{"formula": "wurtzite GaN", "sg": "P6₃mc", "case": "sulfur substituting for nitrogen next to a hydrogen interstitial defect, Cs geometry, charge q = 0", "xc": "DFT-r2SCAN", "shortest H–Ga bond length at the defect [Å]": 1.617, "total spin moment m_spin [μB]": 0}